Computed values

a free-standing (001) film of 6 cation layers cut from monoclinic (P21/c) HfO2, in-plane lattice relaxed, with areas as cut, bare; r2SCAN on r2SCAN+rVV10 geometries (remark: not checked against measurements); surface energy per unit area (mean of both faces): 1.57 J m⁻²; energy measured from that of the bulk P21/c monoclinic structure: 430.8 meV per cation; abs(E_vac(top face) − E_vac(bottom face)): 0.00 eV
a free-standing (001) film of 8 cation layers cut from non-polar orthorhombic (Pbcn) Hf0.5Zr0.5O2, indexed on a 5.0 × 5.7 × 5.2 Å cell, Hf and Zr in alternate planes, bare; LDA on r2SCAN+rVV10 geometries (remark: not checked against measurements); surface energy per unit area (mean of both faces): 1.80 J m⁻²; energy measured from that of the bulk P21/c monoclinic structure: 591.2 meV per cation; parent bulk phase energy with the monoclinic (P21/c) bulk set to zero: 194.3 meV per cation; abs(E_vac(top face) − E_vac(bottom face)): 0.00 eV
a free-standing (110) film of 4 cation layers cut from rutile (P42/mnm) TiO2, 2×1 cell, with 2 HCl taken up on each face per 38 Å² cell; one-shot HSE06 on r2SCAN+rVV10 orbitals and geometries (remark: not checked against measurements); surface energy per unit area (mean of both faces, relative to the crystal and free HCl at 0 K): -0.12 J m⁻²; adsorption energy per HCl relative to the bare film (negative if favorable): -0.702 eV
Ni2Si [Pnma], (100) facet, outer planes as cut: Ni/Ni/Si/Si at depths of 0.0/0.6/0.9/1.2 Å, axes: 5.0 × 3.7 × 7.0 Å; rev-vdW-DF2 (remark: not checked against measurements); surface energy per unit area: 2.01 J m⁻²
isolated slab with 8 metal-atom layers built from bulk P42/nmc ZrO2 in the (100) orientation, indexed on a 3.6 × 3.6 × 5.2 Å cell, at +1.5% biaxial strain, bare; r2SCAN+rVV10 (remark: not checked against measurements; it may have no barrier to the lower form; only metastable); surface energy per unit area (mean of both faces, relative to the equally strained crystal): 1.93 J m⁻²; energy above the unstrained bulk P21/c phase: 654.5 meV per cation; excess energy over the most stable geometry identified for the same slab: 108 meV per cation; abs(E_vac(top face) − E_vac(bottom face)): 0.00 eV
MoSi2 [I4/mmm], (001) surface, outer planes as cut: Si/Si/Mo/Si at depths of 0.0/1.3/2.6/3.9 Å, axes: 3.2 × 3.2 × 7.9 Å; r2SCAN+rVV10//rev-vdW-DF2 (remark: not checked against measurements); surface energy per unit area (at mid-range chemical potentials): 3.48 J m⁻²
4-cation-layer rutile (P42/mnm) GeO2(110) slab in vacuum, at +2% biaxial strain, bare; r2SCAN on r2SCAN+rVV10 geometries (remark: not checked against measurements); surface energy per unit area (mean of both faces, relative to the equally strained crystal): 1.17 J m⁻²; energy relative to the bulk rutile (P42/mnm) phase without strain: 377.8 meV per cation; energy of the equally strained crystal that it was cut from relative to the bulk rutile (P42/mnm) phase without strain: 37.5 meV per cation; abs(E_vac(top face) − E_vac(bottom face)): 0.00 eV
Mo5Si3 [I4/mcm], (110) surface, outer planes as cut: Mo2/Si/Mo2/Mo2Si2 at depths of 0.0/0.1/1.0/2.4 Å, axes: 9.7 × 9.7 × 4.9 Å; RPBE//rev-vdW-DF2 (remark: not checked against measurements); surface energy per unit area (at mid-range chemical potentials): 2.53 J m⁻²
Al3Zr [I4/mmm], (110) facet, outer planes as cut: Al4/Al2Zr2/Al4/Al2Zr2 at depths of 0.0/1.4/2.8/4.3 Å, axes: 4.0 × 4.0 × 17.3 Å; RPBE//rev-vdW-DF2 (remark: not checked against measurements); surface energy per unit area (at mid-range chemical potentials): 1.18 J m⁻²
freestanding (110)-oriented film of rocksalt AlN (Fm-3m, 6 cation layers thick), bare; LDA on r2SCAN+rVV10 geometries (remark: not checked against measurements); surface energy per unit area (mean of both faces): 3.57 J m⁻²; energy relative to bulk wurtzite (P63mc): 1040.8 meV per cation; energy of the crystal that it was cut from relative to the bulk wurtzite (P63mc) phase: 188.1 meV per cation; abs(E_vac(top face) − E_vac(bottom face)): 0.00 eV
Si3Ti5 [P6_3/mcm], (0001) facet, outer planes as cut: Ti2/Ti3Si3/Ti2/Ti3Si3 at depths of 0.0/1.3/2.6/3.8 Å; r2SCAN+rVV10//rev-vdW-DF2 (remark: not checked against measurements); surface energy per unit area (at mid-range chemical potentials): 2.31 J m⁻²
Mo [Im-3m], (211) surface, unreconstructed; PBEsol (remark: not checked against measurements); surface energy per unit area: 3.28 J m⁻² [experiment: Mo (Im-3m): mean surface energy 1.96 J/m² (solid-vapor, at the melting point)]
NiSi2, (112) facet, fluorite structure, unreconstructed, terrace ending in a whole Si-Ni-Si layer, vicinal to (111), lowest-energy edge termination in PBEsol at midway chemical potentials, whose least coordinated atom is Si with 5 neighbours, stoichiometric; PBEsol (remark: not checked against measurements); surface energy per unit area: 1.52 J m⁻²
Al2Pt [Fm-3m], (310) facet; RPBE//rev-vdW-DF2 (remark: not checked against measurements); surface energy per unit area: 1.50 J m⁻²
a free-standing (110) film of 10 cation layers cut from rock salt (Fm-3m) MgO, 2×2 cell, with 2 × (O replaced by 2 F) on each face per 50 Å² cell; LDA on r2SCAN+rVV10 geometries (remark: not checked against measurements); surface energy per unit area (mean of both faces, relative to the crystal and free HF and H2O at 0 K): 0.15 J m⁻²; energy relative to the bulk rock salt (Fm-3m) phase and free HF and H2O at 0 K: 23.5 meV per cation; E(products) − E(reactants) per O replaced by 2 F when the clean slab reacts with HF and liberates H2O: -3.712 eV; abs(E_vac(top face) − E_vac(bottom face)): 0.00 eV
isolated ZnO(11-20) slab of 10 cation planes built from the P6_3mc wurtzite phase, with 4 H2O taken up on each face per 29 Å² cell; PBEsol on r2SCAN+rVV10 geometries (remark: the same calculation in r2SCAN+rVV10 missed its lab check); surface energy per unit area (mean of both faces, relative to the crystal and free H2O at 0 K): -0.93 J m⁻²; adsorption energy per H2O relative to the bare film (negative if favorable): -0.899 eV